Computed values

beta-silicon nitride, H_N center, Wyckoff 2c N site on the threefold axis, charge state -2, H displaced off the site like an interstitial next to a vacancy, without free-carrier scattering, defect density 1×10^20 cm^-3, averaged over directions; PBEsol (partly with r²SCAN force constants) + T-matrix and Boltzmann transport (remark: the same calculation in r2SCAN missed its lab check on dopants that give free carriers; the defect's scattering is probably a little low; this method makes the pure crystal's conductivity far too high; rough, as an atom is too loosely held to be harmonic); phonon heat conductivity at a temperature of 200 K: 108 W/m-K; phonon heat conductivity at a temperature of 400 K: 61.7 W/m-K; phonon heat conductivity at a temperature of 600 K: 44.0 W/m-K
4H-SiC [P63mc], Ge on Si's site next to Mg on Si's site, on the hexagonal site of Si and the quasi-cubic site of Si, net spin 3 μB at charge +1 and 2 μB at charge 0; HISS (remark: the pair isn't bound at some charges); mass-weighted lattice relaxation ΔQ between the +1 and 0 charge states: 0.90 amu^½ Å; largest single-atom relaxation between charge states +1 and 0: 0.06 Å
zinc-blende AlAs [F-43m], O on As's site next to a vacancy of Al, charge -2, C3v symmetry, local vibrational mode: the highest of 4, 2-fold degenerate; r2SCAN; fraction of the mode's kinetic energy localized on the defect's O atom: 0.74; proportion of the vibrational mode's kinetic energy carried by an Al neighbour 1.93 Å away from the O of the defect (greatest share of 3 such neighbours): 0.07; KE(Al)/KE(mode) for Al at 1.93 Å from defect O (2nd highest ratio of 3 such atoms): 0.07; KE(Al)/KE(mode) for Al at 1.93 Å from defect O (3rd highest ratio of 3 such atoms): 0.07
slab model of the orthorhombic Pca21 ZrO2 (010) surface (free-standing, 6 cation layers), polar c axis, -1.5% in-plane biaxial strain, unpassivated; LDA on r²SCAN+rVV10 geometries (remark: not checked against measurements; it may have no barrier to the lower form; only metastable); specific surface energy (mean of both faces, relative to the equally strained crystal): 2.02 J/m²; energy difference ΔE relative to the undeformed monoclinic (P21/c) bulk crystal: 578.9 meV per cation; magnitude of the vacuum potential step across the slab: 0.00 eV
amorphous InGaZnO4 of low density (5.53 g/cm³), O atom (neighbours Ga at 1.83 Å (which has 4 O), Zn at 2.05 Å (4 O), In at 2.31 Å (4 O), In at 2.60 Å (6 O); 3.31 Å from the defect) at an O vacancy holding one H (charge 0; as H on metal; the missing O was bonded to 2 In and 1 Ga; nearest metals In at 1.7 Å, In at 2.1 Å, Ga at 2.9 Å, Zn at 3.0 Å and Ga at 3.1 Å); LAK on r²SCAN geometries (remark: not checked against measurements; a learned potential made the glass; it may ionize in a larger cell; this form is never the stable one in HSE06); ¹⁷O Fermi contact term: -53.2 MHz; principal value of A(¹⁷O) with the smallest magnitude: -45.2 MHz; ¹⁷O HFC tensor principal value of intermediate magnitude: -45.6 MHz; ¹⁷O HFC tensor principal value of greatest magnitude: -68.9 MHz
dried amorphous SiO2, with strained, exposed Si and 1.4 free OH per nm², intact adsorbed Zr(NMe2)4, coverage 0.69 per nm²; r²SCAN on r²SCAN+rVV10 geometries (remark: one small patch, and a learned potential made the glass; the surface is metastable, as it has a lower form); ΔE_vac (adsorbate-covered minus adsorbate-free surface): -1.71 eV
first intermediate in the aqueous cleavage of the Si-O bond of Si(OSiH3)(OH)2-OH (a cluster model of SiO2) by two HF, 3 further explicit waters, etchant at 1 mol/L, its parts already together, associative path; at this point: adduct; ωB97M-V/SMD//B3LYP-D4; WBI(Si–O_leaving): 0.65; IAO atomic charge at the Si centre: 1.92 e; q_IAO(leaving O): -0.86 e; Wiberg bond index (WBI) for the new Si-F bond: 0.50
a-Ga-Zn-O (cation ratio Ga:Zn = 1:1), O atom (neighbours Ga at 1.88 Å (which has 4 O), Ga at 1.91 Å (4 O), Zn at 1.91 Å (3 O); 2.35 Å from the defect) at an O vacancy (charge +2; the missing O was bonded to 1 Ga and 3 Zn; nearest metals Ga at 2.1 Å, Zn at 2.2 Å, Zn at 2.3 Å, Zn at 2.4 Å and Zn at 3.7 Å); r²SCAN with half a core hole (remark: such values missed their lab check; a learned potential made the glass); O K-edge absorption onset shift relative to the same atom without the defect: -0.05 eV; O K-edge absorption centroid shift relative to the same atom without the defect: 0.04 eV
(2×2)-O_hcp/Ru(0001) at θ_O = 0.25, Cl atom (bonded to Si, and to Ru of the surface) of intact adsorbed SiMeCl3, surface coverage 0.99 nm⁻²; r²SCAN on r²SCAN+rVV10 geometries (remark: at best metastable, as a reacted form is lower); ground-state QTAIM charge of Cl: -0.71 e; net Bader charge of the core-ionized chlorine atom, core-hole charge included: -0.11 e; ΔN_Bader of the adsorbate (core-hole state minus ground state, overestimates charge transfer): 0.38
AlN (aluminum nitride), Zr_Al–Hf_Al complex, most stable configuration of each charge state; r2SCAN (remark: not checked against measurements); acceptor ionization energy (0/-): 4.35 eV; pressure dependence of the (0/-1) level above EV, d(ET − EV)/dP: 6 meV/GPa; ∂(E_CBM − ε(0/-1))/∂P: 36 meV/GPa
Si0.5Ge0.5(100)-(2×1), with one Cl on each dimer atom, surface Cl atom (bonded to Al of the adsorbate; 0.5 Å below the adsorbate-free surface's top heavy atom) beside reacted AlMe3 (split into C2H6AlCl (with Cl from the slab, on Cl) and CH3 (on Si)), coverage 0.82 per nm²; r²SCAN+rVV10 (remark: one random arrangement of the alloy; other products may be lower); d(Cl–Al_ads): 2.20 Å
monoclinic gallium(III) oxide, V_O–S_O complex, at O sites with 3 Ga neighbors (average 1.91 Å) and 3 Ga neighbors (average 1.91 Å), spin moment 0 μB in the +2 charge state and 1 μB in the +1 charge state, with the +2 charge state in a metastable structure; r²SCAN + one-dimensional multiphonon theory with HSE06 coupling (remark: one charge is never the lowest (negative U); one vibration describes it poorly; from an extrapolated curve; such values missed their lab check badly, and real capture can be far faster); electron capture cross-section σn at 300 K via direct multiphonon emission, defect charge q = +2 before capture: 4.7e-14 cm²
Pd_i in amorphous TiSi, starting positions at the largest voids, after relaxation, mean over sites; RPBE on r²SCAN geometries (remark: the same calculation in r2SCAN missed its lab check; a learned potential made the glass; single hops understate the barrier to diffusion); lowest single-hop migration barrier: 1.14 eV; insertion energy at the transition state of the easiest hop, with respect to bulk Pd: 0.46 eV
gaseous PHBr2, name: dibromophosphine; G0W0@ωB97X-D3(BJ)//ωB97X-D3(BJ); IE of occupied level 1, numbered from the top with degenerate levels merged: 9.9 eV; IE of occupied level 2, numbered from the top with degenerate levels merged: 10.8 eV; IE of occupied level 3, numbered from the top with degenerate levels merged: 11.3 eV; IE of occupied level 4, numbered from the top with degenerate levels merged: 12.7 eV; IE of occupied level 5, numbered from the top with degenerate levels merged: 13.8 eV; IE of occupied level 6, numbered from the top with degenerate levels merged: 14.6 eV
SiH4* + Cl* → SiH3* + HCl* on Si-terminated NiSi2(111) with a Cl precoverage of 9.5 per nm², slab area 1.15 × 10⁻¹⁴ cm² per cell; harmonic transition-state theory on rev-vdW-DF2 (remark: this method missed its lab check on clean surfaces' barriers; the surface itself rearranges; the layer rearranges into a higher form than its reference, and a lower one may exist; the barrier may be too high, as the path starts above the reactants' lowest state); base-10 logarithm of the per-site reverse rate constant in s⁻¹ at 300 °C and unit coverages: -8.6
amorphous SiO_x network with stoichiometry x = 1.75 (represented by Si40O70), reaction Si-O + H2 → Si-H + H-O of one molecule with one Si-O bond, single representative site in the absence of the molecule, bond length 1.61 Å, bond angle 123° at O, nearest neighbors 4 O for the attacked Si and 2 Si for the leaving O; r²SCAN+rVV10 (remark: the glass is a bond-switching model); net charge on the attacked Si by Bader partitioning: 3.27 e; Bader charge on the leaving O atom: -1.62 e